NaLi2LaSb2 in P-3m1 by DFT-PBEsol -> wavenumber of the lowest-lying optical phonon at the Brillouin zone centre (negative if imaginary) 90.88 cm⁻¹, mean phonon thermal conductivity κ$_{ph}$ at a temperature of 300 K 3.897 W/(m·K), κ$_{ph}$(300 K) perpendicular to the c axis 4.516 W/(m·K), κ$_L$ along the c axis at 300 K 2.657 W/(m·K), mean κ$_{lat}$ of the monoisotopic crystal at T = 300 K 3.929 W/(m·K)
RbKAlF$_5$ in Pmmm, +4.5% shear strain between [010] and [100] by DFT-PBEsol -> wavenumber of the lowest-lying optical phonon at the Brillouin zone centre (negative if imaginary) 70.74 cm⁻¹, mean electronic dielectric constant ε$_∞$ 1.911, directionally averaged long-wavelength refractive index 1.383
AlCrH6 in R-3 by PET-OMat-S (machine-learned potential) -> wavenumber of the lowest-lying optical phonon at the Brillouin zone centre (negative if imaginary) 262.4 cm⁻¹
B$_5$N$_2$P$_2$As in I$\bar{4}$m2, at 7.5 GPa by DFT-PBEsol -> wavenumber of the lowest-lying optical phonon at the Brillouin zone centre (negative if imaginary) 172.2 cm⁻¹